Simulation summary

1. hafnium rhodium silicide HfRhSi (Pnma), neutral hafnium vacancy, 24-atom supercell: HSE06 density of states within about 0.4 eV of the Fermi level 0.430 states/eV per atom
2. IrGeP (Pmn2_1), neutral germanium on the iridium site, 24-atom supercell, elemental reference states: LDA (remark: doubtful: it includes the strain energy of another functional's geometry) formation energy 3.22 eV
3. Ni-Cu compound NiCu5 (Amm2), neutral copper vacancy (site 1 of 5), 36-atom host supercell, Ni-rich regime: r²SCAN+rVV10 formation energy 1.47 eV
4. La3GeS2 (P-3m1), Bi substituting for Ge, 1 in 4: r2SCAN substitution energy -0.25 eV
5. Ti-Mo-Cu compound Ti2MoCu (Fm-3m), neutral molybdenum on the titanium site, 32-atom supercell: r²SCAN+D3(BJ) density of states within about 0.4 eV of the Fermi level 0.791 states/eV per atom
6. CaZnTa2N2O4 (I-42m): HSE06 density 7.936 g/cm³, mean distance to the nearest neighbour 2.084 Å, mean distance from Ca to its 8 nearest neighbours 2.583 Å, mean distance from Zn to its 8 nearest neighbours 2.506 Å
7. chalcopyrite CuGaSe2 (I-42d), Na substituting for Ga, 1 in 10: r2SCAN lattice constant a 5.615 Å, lattice constant c 11.23 Å, mean distance from the doped site to its 4 nearest neighbours 2.687 Å, change in volume per atom 1.469 %
8. BaCrSeO6 (C2): r2SCAN lattice constant a 5.060 Å, lattice constant b 8.506 Å, lattice constant c 5.769 Å
9. MoB (molybdenum monoboride), (100)-oriented film, roughly 8 Å in thickness, outermost Mo sites occupied by W: PBEsol work function 4.82 eV
10. Zr-Ti-Nb compound ZrTi3Nb3, (001)-oriented film, approximately 15 Å thick, indexed in the ordered unit cell, with Hf on the outermost Zr sites: OFR2 work function 3.41 eV
11. Sr4SSe3(110) surface (P2/c), 11.0 Å thick: HSE06 electron affinity 1.84 eV
12. Mg-Ti-Ir-Pt compound MgTiIrPt (I-4m2), (100) surface, 10.3 Å thick: rMS-RPBEl density of states within about 0.2 eV of the Fermi level 0.722 states/eV per atom